First-principles data

PdSe6I2 (P-1, triclinic), two-dimensional structure, 4 monolayers by HSE06+D3 -> calculated minimum direct energy gap 1.753 eV
IrFe2 (C2/m, monoclinic) by SevenNet-0 (machine-learned potential) (remark: doubtful: it relaxed to a cell whose proportions differ from the given one's by over 8%) -> ΔH_f -0.08 eV atom⁻¹